Simulation summary

| Crystal | Symmetry | Functional | Result |
|---|---|---|---|
| monoclinic Ra3NCl3 | C2/m | r²SCAN+rVV10 | mean Bader basin volume V_Bader of Ra 35.0 Å³; mean Bader basin volume V_Bader of N 22.6 Å³; mean Bader basin volume V_Bader of Cl 37.8 Å³ |
| CoRh6Pt | P4/mmm | r2SCAN meta-GGA | plasma energy 4.99 eV; Fermi-surface rms average of v_F 3.61 ×10⁵ m/s; ρ_0λ product 7.93 ×10⁻¹⁶ Ω m²; ω_p,min 3.86 eV; Drude plasma energy (maximum over directions) 5.46 eV; figure of merit ρλ along the optimal transport axis 6.91 ×10⁻¹⁶ Ω m² |
| Ba2ZnUO6 | Fm-3m | HSE06 hybrid DFT | theoretical energy band gap 3.62 eV |
| tetragonal BaNiSi3 | I4mm | r2SCAN meta-GGA | ε′(633 nm) 4.0; imaginary part of the relative permittivity at 633 nm 15 |